DFT results

| Crystal | Space group | experiment | Functional | Energy of formation [eV per atom] |
|---|---|---|---|---|
| MgZn2Te3 | Cc | - | r²SCAN | -0.72 |
| MgMnF5 | P-1 | - | r2SCAN+U | -3.20 |
| Mg2SnSiN4 | I-42m | - | r²SCAN | -0.86 |
| HfNi2B2 | C2/c | - | r²SCAN | -0.58 |
| CrTe3 | P2_1/c | - | r²SCAN | -0.29 |
| BiCu3Ni4O12 | Im-3 | - | r²SCAN | -0.94 |
| Sc2NF | R-3m | - | r²SCAN | -2.30 |
| TmCrB4 | Pbam | - | r²SCAN | -0.75 |
| Y4Al2O9 | P21/c | - | r²SCAN | -3.70 |
| chalcopyrite CuBSe2 | - | - | r²SCAN | -0.19 |
| Li3AgSe2 | Ibam | - | r²SCAN | -1.09 |
| Sn5Se7 | C2/m | - | r2SCAN+rVV10 | -0.43 |
| Ruddlesden-Popper Sr3Fe2O6 | I4/mmm | formation enthalpy = -684.6 kcal/mol (298 K) | r2SCAN+U | -2.55 |
| La3SnSi | Cmcm | - | r2SCAN+rVV10 | -0.75 |
| Pb3CdSe4 | R-3m | - | r2SCAN+rVV10 | -0.66 |
| Rb2Cd3SnAs4 | Cm | - | r2SCAN+rVV10 | -0.41 |
| CsBa2Cr2F11 | I4/mmm | - | r2SCAN+U | -3.56 |
| ZrBe3 | Pmmn | - | r²SCAN | -0.19 |
| palmierite-type Pb3V2O8 | - | Pb3V2O8 (P21/c): formation enthalpy = -567.7 kcal/mol (powder, 298.15 K, from the elements, solution calorimetry) | r2SCAN+rVV10 | -2.09 |
| zinc-blende MnS | - | formation enthalpy = -47.6 kcal/mol, or -1.03 eV/atom (β, sphalerite, 298 K) | r2SCAN+rVV10 | -1.10 |
| HfWO4 | Cmmm | - | r²SCAN | -2.76 |
| CaBi2O4 | C2/m | - | r2SCAN+rVV10 | -1.90 |
| NaAlS2 | I-42d | - | r2SCAN+rVV10 | -1.41 |
| Mn2Pd4InSb | R-3m | - | r²SCAN | -0.51 |
| TmNiAl2 | Cmcm | - | r²SCAN | -0.70 |
| face-centered cubic Ba | - | - | r²SCAN | 0.03 |
| V3GaC2 | P6_3/mmc | - | GGA-PBEsol | -0.60 |
| ZnBeGe2N4 | I-42m | - | r²SCAN | -0.52 |
| Ba2RhGe | P2_1/m | - | r²SCAN | -0.54 |
| AgGa(SO4)2 | C2/m | - | r2SCAN+rVV10 | -1.48 |
| CaScMn4Si4 | P4/mmm | - | r²SCAN | -0.49 |
| Zn4Si2O7(OH)2 | Cm | - | r²SCAN | -2.03 |